Computed values

Task: estimate the r2SCAN+rVV10 result for C12H12N2O2 (C2/c).
Answer: valence-band separation E$_{v1}$ − E$_{v2}$ 0.00 eV

Q: What does r2SCAN+rVV10 give for Cs3Rb2KI6 (C2/m)?
A: The valence-band separation E$_{v1}$ − E$_{v2}$ is 0.00 eV.

Q: What does r²SCAN give for Mg2PBr (R-3m)?
A: The valence-band separation E$_{v1}$ − E$_{v2}$ is 0.00 eV.

Q: What does r²SCAN give for Hg$_3$Cs$_2$F$_8$ (C2/m)?
A: The valence-band separation E$_{v1}$ − E$_{v2}$ is 0.20 eV.